DFT results

CrFeGa2 (P4/mmm) by DFT-PBE -> DOS near EF (about ±0.4 eV) 0.743 states/eV per atom, largest on-site spin moment 2.723 μB